First-principles data

r2SCAN meta-GGA predicts that tetragonal SrRuZnGa$_2$ in P4/mmm has a CIELAB lightness of 69, a CIELAB red-green coordinate a* of 0.00, a CIE 1976 b* coordinate of -6 and a C* (CIELAB color) of 6.
r2SCAN meta-GGA predicts that cubic Laves phase SrRh$_2$ has a CIELAB lightness of 86, a CIELAB red-green coordinate a* of -3, a CIE 1976 b* coordinate of 11 and a C* (CIELAB color) of 11.
r2SCAN meta-GGA predicts that orthorhombic Y$_4$Ni$_3$Cu in Pmm2 has a CIELAB lightness of 80, a CIELAB red-green coordinate a* of -1, a CIE 1976 b* coordinate of 3 and a C* (CIELAB color) of 3.
r2SCAN meta-GGA predicts that tetragonal PuFeC$_2$ in P4/nmm has a CIELAB lightness of 77, a CIELAB red-green coordinate a* of 1, a CIE 1976 b* coordinate of 5 and a C* (CIELAB color) of 5.